Simulation summary

compound, space group, system, method, remark, result
cubic Y2O3, Ia-3, "Ge on Y's site, on the Y site with 6 O neighbours at a mean 2.28 Å, net spin 1 μB at charge -2 and 0 μB at charge -3", HSE06, -, (−2/−3) triple acceptor level above the valence band 5.28 eV; (−2/−3) triple acceptor level below the conduction band 0.38 eV
m-ZrO₂, -, "complex formed by O-site Cl and O-site F (Cl_{O}–F_{O}), charge +1, spin 1/2, on the O site with 3 Zr at a mean 2.09 Å and the O site with 3 Zr at a mean 2.09 Å, about C1 symmetry, nucleus: Zr with 5 O at 2.11 to 2.21 Å, 1 F at 2.30 Å and 1 Cl at 2.45 Å, with the most spin", HSE06, -, net spin within the atom's Voronoi cell 0.472 electrons; site-projected net spin of s character (PAW sphere) 0.038 electrons; p-orbital spin population in the atom's PAW sphere -0.001 electrons; d-orbital spin population in the atom's PAW sphere 0.358 electrons; Nf↑ − Nf↓ in the atom's PAW sphere 0.001 electrons
Zn₄SeS₃, P-43m, "Li in an interstitial position (Liᵢ), ordered phase of the alloy, optimal growth conditions for incorporation, Li chemical potential -1.29 eV relative to its elemental reference", r2SCAN with HSE06 band edges + a hydrogenic model with r2SCAN's band mass, a lower state may be missing; not checked against measurements, energy of formation for net charge 0 with the electron chemical potential at the VBM 1.92 eV
bare β-Si3N4(0001), -, "C atom (in CH3; bonded to 3 H, and to Si of the surface) of reacted Pt(MeCp)Me3 (split into C9H15Pt (on N and Si) and H (on N)), coverage 0.67 per nm²", r2SCAN on r2SCAN+rVV10 geometries, "the surface is metastable, as it has a lower form; other products may be lower", ground-state Bader charge of C -0.78 e; atoms-in-molecules (AIM) charge on C with the core vacancy present and its charge counted -1.45 e; Bader electrons gained by the adsorbate upon core-hole creation (overestimates the charge transfer) 0.27
CH₃C(CH)NCHCH* → CH₃CCH* + CHCHN* on the Ni/Si-terminated NiSi(010) surface (b < a < c), -, -, harmonic transition-state theory on r2SCAN+rVV10//rev-vdW-DF2, the same calculation in rev-vdW-DF2 missed its lab check on barriers, "log10 of the forward rate constant in s⁻¹ at 200 °C 0.4; log10 of the forward rate constant in s⁻¹ at 300 °C 2.5; log10 of the forward rate constant in s⁻¹ at 400 °C 4.0; log10 of the reverse rate constant in s⁻¹ at 300 °C, per site at unit coverages 0.1"
bare Mo(110), -, "C atom (in C14H20HfO; bonded to H and 2 C, and to 2 Mo of the surface; one of 3 alike) of reacted Hf(MeCp)2Me(OMe) (rearranged), coverage 0.65 per nm²", PBEsol ΔSCF on r2SCAN+rVV10 geometries, "its lab check passed, but had no case like this; other products may be lower", "C 1s binding energy (referenced to the Fermi level, calibrated to one measured line) 284.27 eV"
HfO₂, Pca2₁, "complex formed by Hf-site Zr and the O self-interstitial (Zr_{Hf}–Oᵢ), charge +1, spin 1/2, about C1 symmetry, nucleus: O with 3 Hf at 2.12 to 2.21 Å and 1 Zr at 2.30 Å, 2.55 Å from the atom with the most spin", DD-PBE0 on HSE06 geometries, this charge is never the stable one; the electron may be partly the host's own, ¹⁷O A_iso -3.71 MHz; anisotropic part b of the ¹⁷O hyperfine interaction (A∥ = a_iso + 2b) -2.92 MHz; ¹⁷O quadrupolar coupling constant CQ -1.22 MHz; net spin within the atom's Voronoi cell 0.015 electrons
InAl₃As₄, P-43m, "Al-site Ti (Ti_{Al}), ordered alloy", HSE06, this method missed its lab check on levels, free-to-bound emission linewidth at 300 K (hole capture in charge state -1) 0.20 eV
an antiparallel bilayer of GaSe-type AlS on GaS in AbbA CbbC stacking, -, "sites lettered from the bottom, anions in capitals, strained to a common lattice", optB86b-vdW, not checked against measurements, valence band edge referenced to the upper vacuum level -6.129 eV; E_CBM w.r.t. the vacuum above the top surface -4.294 eV
Sn in the symmetric tilt Σ3(111)/[1-10] GB of fcc Ir, -, one solute per 0.77 nm² of boundary area, r²SCAN, not checked against measurements, "solute energy at the most stable free-surface site on either side of the fracture, relative to substitutional solution in bulk Ir (negative = segregates) -2.10 eV"
"V_O with 2 N substituting for 2 adjacent O, near the amorphous HfO₂/amorphous SiO₂ interface", -, "depth in a-HfO₂ = 0.3 Å, relative to interface 1", HISS, one site in one model; a metastable level in HSE06; involves a charge at which two N have bonded as N2 or its anion; a nearby site is lower; a lower state of another sort isn't counted; includes a wider rearrangement of the stack; its depth differs with its charge; the same calculation in HSE06 missed its lab check, "E(+3/+2) − EV, with EV of amorphous HfO₂ 1.97 eV"
perovskite SrZrO₃ supercell of 8 formula units with 2 O replaced by N and another 1 O removed, -, "most stable configuration found, fully relaxed, P1 symmetry, pseudocubic a ≤ b ≤ c, clamped single-domain values at 0 K", GGA-PBEsol, "the same calculation in r2SCAN+rVV10 missed its lab check; the cell is polar, so this may be a frozen ferroelectric's response", "smallest principal static dielectric constant εs,min 30.0; second-largest eigenvalue of the total (electronic + ionic) dielectric tensor 34.7; largest principal static dielectric constant 46.8"
clean Co(0001), -, "surface Co atom (bonded to 9 Co, and to S of the adsorbate; 0.1 Å above the adsorbate-free surface's top heavy atom; one of 2 alike) beside intact adsorbed H2S, surface coverage 1.19 nm⁻²", r2SCAN ΔSCF on r2SCAN+rVV10 geometries, "at best metastable, as a reacted form is lower; about the mean of a spin-split line", "Co 2p3/2 core-level shift with respect to the substrate line -0.10 eV; Co 2p3/2 CLS in the initial-state approximation, relative to the substrate peak -0.21 eV; ΔBE_final(Co 2p3/2) vs. substrate peak 0.11 eV"
gas-phase TS for protolytic formation of SnF₄ from SnClF₃ and HF with release of HCl, -, along the singlet reaction coordinate, ωB97X-D3(BJ), -, distance between the H and Cl atoms of the bond being made 1.48 angstrom; Mayer bond order (MBO) of the H–Cl bond being formed 0.58
rutile SnO₂, -, "Sn-site Au (Au_{Sn}), Q = -1, S = 1, pseudo-D2h symmetry", PBEsol on HSE06 geometries, the ground state is unsure, net spin magnetization summed over all Au sites 0.89 electrons; net spin magnetization summed over all O sites 1.04 electrons; net spin magnetization summed over all Sn sites 0.07 electrons
"NH₂/H-terminated AlN(10-10) (one NH₂ on each top-layer Al, one H on each top-layer N)", -, "Mg atom (in C5H5Mg; bonded to 3 C, and to 2 N of the surface) of the adsorbed product of the step N-H* + MgCp2 → N-Mg(C5H5)* + CpH, surface coverage 1.08 nm⁻²", HSE06 ΔSCF on r2SCAN+rVV10 geometries, "its lab check passed, but had no case like this; its calibration, in a metal, may not carry over; the product may have lower forms", "Mg 2p3/2 binding energy (referenced to the vacuum level of the adsorbate-free surface, calibrated to one measured line) 55.00 eV"
interstitial Ta in amorphous InGaZnO₄, -, "charge q = +5, average of all cells", r²SCAN, a learned potential made the glass; a saddle is unconfirmed, "Bader charge of Ta at the transition state of migration 2.94 e; saddle-point net spin moment for migration 0.0 μB; nearest-neighbor distance of Ta at the transition state of migration 1.88 angstrom; E_strain(TS) of the amorphous host, migration 12.81 eV"
gaseous MgCp2(NH3), -, name: amminebis(cyclopentadienyl)magnesium, binary-encounter-Bethe (BEB) theory on G0W0 levels//ωB97X-D3(BJ), this method missed its lab check, total electron-impact ionization cross section at the peak 31.7 Å²
single C atom adsorbed on Ag(100), -, -, GGA-PBEsol, the same calculation in r2SCAN+rVV10 missed its lab check on barriers; the saddle lies beneath the surface, "surface migration energy by the hopping mechanism, easiest direction 0.997 eV"
Sn(CH₃)₃(NH₂) + NH₃ → Sn(CH₃)₂(NH₂)₂ + CH₄ (gas-phase protonolysis), -, -, transition-state theory with Eckart tunneling on ωB97M-V//ωB97X-D3(BJ), this method missed its lab check on rates, log10 of the per-collision reaction probability at 100 °C in the high-pressure limit -27.0; log10 of the per-collision reaction probability at 200 °C in the high-pressure limit -22.3; log10 of the per-collision reaction probability at 300 °C in the high-pressure limit -19.2; log10 of the per-collision reaction probability at 400 °C in the high-pressure limit -16.9
In-Zn-O in the amorphous phase (In:Zn at. ratio 5:1), -, "O atom (bonded to 2 In and 1 Zn; 2.58 Å from the defect) at an O vacancy holding two H (charge 0; as two H on metals; the missing O was bonded to 3 In; nearest metals In at 2.0 Å, In at 2.1 Å, In at 2.2 Å, In at 3.3 Å and Zn at 3.3 Å)", LAK on r2SCAN geometries, such values missed their lab check; a learned potential made the glass, electric quadrupole coupling constant C_Q of the O-17 nucleus 4.28 MHz
the reaction RhCp(CO)2* → RhCp(CO)* + CO* on Rh(211) precovered with 7.9 O per nm², -, 1.78 nm² cell, harmonic transition-state theory on RPBE//rev-vdW-DF2, "the barrier may be too high, as the path starts above the reactants' lowest state; the layer rearranges into a higher form than its reference, and a lower one may exist; may be too fast, as any rise to the separated fragments isn't counted", "common logarithm of the reaction probability per surface collision from the gas phase at 300 °C, layer blocking not included -15.6"
non-crystalline In–Ga–Zn oxide with [In]:[Ga]:[Zn] = 1:4:1, -, "O atom (bonded to 2 Ga and 1 Zn; 2.80 Å from the defect) at an O vacancy (charge +2; the missing O was bonded to 2 Ga and 1 Zn; nearest metals Zn at 2.0 Å, Ga at 2.4 Å, Ga at 3.0 Å, Zn at 3.5 Å and In at 3.6 Å)", HSE06 on r2SCAN geometries, such values missed their lab check; a learned potential made the glass, electric quadrupole coupling constant C_Q of the O-17 nucleus 5.12 MHz
HfZrO₄, Pc, "Hf-site Rh (Rh_{Hf}), polar orthorhombic phase, Hf and Zr in alternate (001) planes, charge 0, spin 1/2, about C1 symmetry, nucleus: Zr with 7 O at 2.06 to 2.29 Å, 3.62 Å from the atom with the most spin", r2SCAN on HSE06 geometries, not checked against measurements, quadrupole interaction constant eQV_zz/h for zirconium-91 16.4 MHz
"AlN:In,Y (8.33 and 8.33 cat%, respectively), layered hexagonal structure with the layers fixed flat", -, "zero external stress, random alloy modelled by one Al₄₀In₄Y₄N₄₈ SQS", r2SCAN+rVV10, -, Al effective coordination number 4.3; mean bond length at Al sites 1.957 angstrom; In effective coordination number 4.9; mean bond length at In sites 2.153 angstrom; Y effective coordination number 4.8; mean bond length at Y sites 2.210 angstrom
non-crystalline In–Ga–Zn oxide with [In]:[Ga]:[Zn] = 1:2:1, -, H on metal at an O vacancy holding two H (charge +2), HSE06 on r2SCAN geometries, "such values missed their lab check, which had only other elements; a learned potential made the glass; some sites include a lasting rearrangement of the glass", "²H nuclear quadrupole coupling constant C_Q (mean absolute value, 8 sites) 0.061 MHz; ²H quadrupole coupling e²qQ/h (C_Q), smallest magnitude among 8 sites 0.035 MHz; ²H nuclear quadrupole coupling constant C_Q (absolute value, maximum over 8 sites) 0.079 MHz; ²H NQCC (C_Q) magnitude scatter (1σ, N = 8 sites) 0.016 MHz"
gas-phase protolysis Rh(EtCp)(chd) + HI → Rh(chd)I + EtCpH, -, "EtCpH: 1-ethylcyclopentadiene, chd: 1,3-cyclohexadiene", ωB97M-V//ωB97X-D3(BJ), this method missed its lab check on activation energies; the saddle lies below the separated products, ΔH‡(298 K) relative to separated reactants on the singlet surface 55.7 kJ/mol
Ga7AlAs8, F-43m, "P on Al's site, an ordered alloy", DD-RSH-CAM, "spin-orbit coupling matters here, and is left out; a charge may not be stable", acceptor ionization energy (0/−1) 1.62 eV; (0/−1) acceptor level below the conduction band 0.09 eV
"Pt(111), with a quarter layer of O in fcc hollows (2×2)", -, "C atom (in CO; bonded to O, and to Pt of the surface) of the adsorbed product of the step Ru(dmbd)(CO)3 → Ru(dmbd)(CO)2* + CO* (dmbd = 2,3-dimethylbutadiene), coverage 0.94 per nm²", r2SCAN+rVV10, the program warned about the relaxation's electronic state; the product may have lower forms, d(C–O) 1.14 angstrom; r(C_ads–Pt_surf) 1.84 angstrom; vertical position with respect to the top non-H surface atom prior to adsorption 0.8 angstrom
cubic diamond (C), -, "substitutional Co (Co_{C}), charge -1, spin 1, about C3v symmetry, nucleus: C with 3 C at 1.51 to 1.52 Å and 1 Co at 1.76 Å, 1.76 Å from the atom with the most spin", DD-PBE0 on HSE06 geometries, -, carbon-13 contact hyperfine coupling -17.8 MHz; anisotropic ¹³C HFC A_aniso (A∥ = A_iso + 2A_aniso) -1.60 MHz; net spin within the atom's Voronoi cell -0.037 electrons
interstitial H near the interface of SiO2 on relaxed Si0.5Ge0.5(001), -, "1.0 Å past interface 2 into the amorphous SiO₂, for q = +1 bound to 1 Ge + 1 Si, for q = -1 bound to 1 Si", HSE06, one site in one model; this method missed its lab check, "73Ge isotropic hyperfine interaction at the main spin-bearing atom, charge state 0 -92.9 MHz"
SiC, P63mc, "interstitial Cu at the triple Shockley stacking fault (5,3) on (0001), 4H polytype, Zhdanov numbers counted towards the Si face, charge +1", PBEsol on rescaled r2SCAN geometries (VASP), not checked against measurements; uncertain by about 0.01 eV from the potential step across the fault, "segregation energy at the lowest site near the fault centre, negative if bound, from the lower-energy side of the polar fault 0.042 eV"